Simulation summary

HSE06 ΔSCF run on SiO2 on (001)-oriented Si0.5Ge0.5 strained to match the silicon lattice, O atom (bonded to 2 Si at 1.62 Å with an angle of 128°; 2.5 Å from the defect's centre; 3.6 Å into the amorphous SiO2 from the interface) at interstitial H (charge 0; spin moment 1 μB; 1.8 Å into the amorphous SiO2 from the interface) in a stack (remark: atoms' shifts narrowly missed their lab check; one small model of the interface; the alloy is an ordered stand-in; the mean of any spin-split line) finished: core-level O 1s binding-energy shift (relative to the same atom without the defect) = 0.07 eV
DFT-LDA run on Y-substituted polar orthorhombic HfO2 with Y on 6.25% of cation sites and 1.56% of the O sites vacant to compensate it, (111) film with ε_xx = ε_yy = +2% in the film plane, one Hf30Y2O63 SQS supercell, homogeneous reversal, former spacer layers carrying the polarization afterwards and former polar layers acting as spacers (remark: not checked against measurements) finished: energy of the reversed state relative to the start, with the dopants left in place = 12.0 meV per formula unit, spontaneous polarization (half the charge switched along c) = 45.8 μC/cm²
r2SCAN meta-GGA run on amorphous Ga-Zn oxide (Ga:Zn = 5:1), Ga atom (neighbours O at 1.87, 1.94, 1.98 and 2.08 Å; H at 1.65 Å; nearest metal Ga at 2.98 Å; 1.65 Å from the defect) at an O vacancy holding one H (charge 0; as H on metal; the missing O was bonded to 3 Ga; nearest metals Ga at 1.8 Å, Ga at 1.9 Å, Ga at 2.5 Å, Ga at 3.0 Å and Zn at 3.0 Å) (remark: a learned potential made the glass; this form is never the stable one in HSE06) finished: net s spin on the atom (in its PAW sphere) = 0.023 electrons, net p spin on the atom (in its PAW sphere) = 0.021 electrons, net d spin on the atom (in its PAW sphere) = 0.005 electrons
r²SCAN+rVV10 run on H-terminated Si0.5Ge0.5(100)-(2×1) with one H per dimer atom, etch step (*Ge)2(*SiH)Ge• + C2F6(g) → (*Ge)2(*SiH)GeF + CF3(CF2)(g) (the dangling bond taking F from C2F6), simulation cell of 1.22 nm² (remark: its k-points omit Γ, so the gap may be too wide; one random arrangement of the alloy) finished: lowest unoccupied level of the slab (after the step, with any gaseous product gone, relative to vacuum) = -3.73 eV